Computed values

Calculations on C11b WSi2 with P substituted on Si sites at the (103)[010] symmetric tilt grain boundary (one impurity atom per 1.00 nm²) with RPBE (remark: not checked against measurements) yield a Δ(2γ_int) per solute atom in the Rice-Wang model, solute in the as-cleaved position (negative = embrittling) of -0.68 eV.
Calculations on tantalum at the coincidence-lattice interface of copper (111) with the titanium-terminated (111) face of TiN (one solute per 0.66 nm² of interface, lattice-matched at 4:3 surface cells with a 30° twist, mismatch strain of -2.4% and -2.4% taken up by TiN) with GGA-PBEsol (remark: the same calculation in r2SCAN missed its lab check; an idealized interface, with no sites tried inside the TiN; the conductor would break within itself first) yield a Rice-Wang change in work of separation per solute atom, solute on the TiN fracture surface (negative if embrittling) of 1.71 eV.
With GGA-PBEsol, we obtain for Al-site P at the commensurate RuAl(110)/TiN(111) heterointerface, Ti-terminated on the TiN side (one solute per 1.64 nm² of interface, lattice-matched at 13:21 surface cells with a 11.3° twist, mismatch strain of 1.7% and -1.2% taken up by TiN) (remark: the same calculation in r2SCAN missed its lab check; an idealized interface, with no sites tried inside the TiN; the conductor would break within itself first) a Rice-Wang change in work of separation per solute atom, solute on the RuAl fracture surface (negative if embrittling) of 0.11 eV.
Calculations on Cl_Ni substitutional defect at the coincidence-site interface of NiAl(110) and Ta-terminated WC-structured TaN(0001) (one solute per 1.51 nm² of interface, lattice-matched at 13:20 surface cells with a 16.1° twist, mismatch strain of 1.5% and -0.6% taken up by TaN) with RPBE (remark: the same calculation in r2SCAN missed its lab check; an idealized interface, with no sites tried inside the TaN; the conductor would break within itself first) yield a Rice-Wang change in work of separation per solute atom, solute on the TaN fracture surface (negative if embrittling) of -4.40 eV.
Calculations on Sn at the (10-11)[1-210] symmetric tilt grain boundary in hcp Ru (one solute atom per 0.66 nm²) with r²SCAN (remark: only its sign was checked against measurements) yield a Δ(2γ_int) per solute atom in the Rice-Wang model, solute in the as-cleaved position (negative = embrittling) of -2.04 eV and a change in work of separation per area, solute retained at the site exposed by cleavage of -0.50 J/m2.
Calculations on Ru substituting for Al at the Σ5 (210)[001] symmetric tilt grain boundary in L1_2-Al3Sc (one impurity atom per 1.12 nm²) with RPBE (remark: not checked against measurements) yield a Δ(2γ_int) per solute atom in the Rice-Wang model, solute in the as-cleaved position (negative = embrittling) of 1.86 eV.
With RPBE, we obtain for Si at the Σ19 (116)[1-10] symmetric tilt grain boundary in bcc Mo (one solute atom per 0.61 nm²) (remark: only its sign in r2SCAN was checked against measurements) a ΔW_sep per solute atom (Rice-Wang), solute at the most stable site of either fracture surface, negative for embrittlement of -0.08 eV.
Calculations on Cl solute atom in the Σ9 (114)/[1-10] symmetric tilt GB of face-centred cubic Cu (one impurity atom per 1.08 nm²) with RPBE (remark: only its sign in r2SCAN was checked against measurements) yield a ΔW_sep per solute atom (Rice-Wang), solute at the most stable site of either fracture surface, negative for embrittlement of -3.12 eV.
With RPBE, we obtain for H at the coincidence interface of Mo(110) with bcc Ta(110) (one solute atom per 0.63 nm², matched at 9:8 surface cells, rotated by 19.5°, Ta strained by 1.1% and 1.1%) (remark: the same calculation in r2SCAN missed its lab check; an idealized interface, with no sites tried inside the Ta; an atom of the conductor has entered the other material) a Rice-Wang change in cleavage work per impurity atom (negative when embrittling), impurity left on the Mo side of the cleaved interface of -0.66 eV.
Calculations on interstitial F at the Σ7 (321)[-111] symmetric tilt grain boundary in CsCl-type RuAl (one impurity atom per 1.00 nm²) with RPBE (remark: not checked against measurements) yield a ΔW_sep per solute atom (Rice-Wang), solute at the most stable site of either fracture surface, negative for embrittlement of -3.04 eV.
With r²SCAN, we obtain for N at the coincidence boundary between Rh (111) and Ti (0001) (A = 1.00 nm² per solute, coincidence lattice of 16:13 surface meshes, azimuthal rotation 13.9°, Ti strained by 1.6% and 1.6%) (remark: this method missed its lab check; an idealized interface, with no sites tried inside the Ti; a lower, rearranged form isn't counted; the conductor would break within itself first) a Rice-Wang change in cleavage work per impurity atom (negative when embrittling), impurity left on the Rh side of the cleaved interface of 1.53 eV and a change in work of separation per area for cleavage that leaves the solute on rhodium of 0.24 J/m2.
With GGA-PBEsol, we obtain for nickel at the coincidence-lattice interface of iridium (111) with the titanium-terminated (111) face of TiN (one solute per 1.02 nm² of interface, lattice-matched at 16:13 surface cells with a 13.9° twist, mismatch strain of 0.8% and 0.8% taken up by TiN) (remark: the same calculation in r2SCAN missed its lab check; an idealized interface, with no sites tried inside the TiN; the conductor would break within itself first) a Rice-Wang change in cleavage work per impurity atom (negative when embrittling), impurity left on the Ir side of the cleaved interface of 0.04 eV.
Calculations on F interstitial at the Σ5 (310)[001] symmetric tilt grain boundary in CsCl-type RhAl (one impurity atom per 0.84 nm²) with GGA-PBEsol (remark: not checked against measurements) yield a ΔW_sep per solute atom (Rice-Wang), solute at the most stable site of either fracture surface, negative for embrittlement of -2.26 eV.
Calculations on Au (fcc) sigma-7 (321)[-111] symmetric tilt grain boundary with Sn solute (one impurity atom per 0.95 nm²) with r²SCAN (remark: only its sign was checked against measurements) yield a Δ(2γ_int) per solute atom in the Rice-Wang model, solute in the as-cleaved position (negative = embrittling) of -0.41 eV and a change in work of separation per area, solute retained at the site exposed by cleavage of -0.07 J/m2.
Calculations on S solute at the Σ5(310)[001] STGB in fcc Rh (one impurity atom per 0.91 nm²) with r²SCAN (remark: only its sign was checked against measurements) yield a ΔW_sep per solute atom (Rice-Wang), solute at the most stable site of either fracture surface, negative for embrittlement of -2.19 eV and a work of separation with solute minus that without, per area (solute at the most stable site of either fracture surface) of -0.38 J/m2.
Calculations on Si at the Mo(110)/TiN(111) coincidence interface with Ti-terminated TiN (one solute per 0.98 nm² of interface, lattice-matched at 14:13 surface cells with a 0.8° twist, mismatch strain of 0.2% and -2.7% taken up by TiN) with r²SCAN (remark: this method missed its lab check; an idealized interface, with no sites tried inside the TiN) yield a Rice-Wang change in cleavage work per impurity atom (negative when embrittling), impurity left on the Mo side of the cleaved interface of -0.72 eV and a change in work of separation per area for cleavage that leaves the solute on molybdenum of -0.12 J/m2.